DFT results

compound & symmetry & system & method & remark & result \\
\hline
Rh$_2$Si(012) slab & Pnma & outer planes as cut: Rh/Rh/Rh/Rh at depths of 0.0/0.1/0.7/0.8 Å, axes: 5.5 × 3.9 × 7.4 Å & rev-vdW-DF2 & not checked against measurements & vacuum work function 4.90 eV \\
the gas-phase reaction [SnEt2]2 → 2 SnEt2 & - & - & r2SCAN-D4//PBE0-D3(BJ) & - & heat of dissociation at 298 K 130.4 kJ mol⁻¹ \\
gas-phase dissociative electron attachment e⁻ + Al(nPr)Cl2 → Al(nPr)Cl⁻ + Cl & - & - & ωB97M-V//ωB97X-D3(BJ) & not checked against measurements & thermochemical threshold at 0 K 3.57 eV \\
CaAg$_2$Ge$_2$ & I4/mmm & averaged over orientations, single crystal with fully diffuse surfaces & r2SCAN+SOC + a Boltzmann size-effect model & not checked against measurements; its bulk resistivity comes from a calculation that missed its lab check & line resistivity at 295 K (5 nm CD, aspect ratio 1) 44.6 μΩ cm; line resistivity at 295 K (10 nm CD, aspect ratio 1) 28.2 μΩ cm; line resistivity at 295 K (20 nm CD, aspect ratio 1) 19.9 μΩ cm; line resistivity at 295 K (50 nm CD, aspect ratio 1) 14.9 μΩ cm \\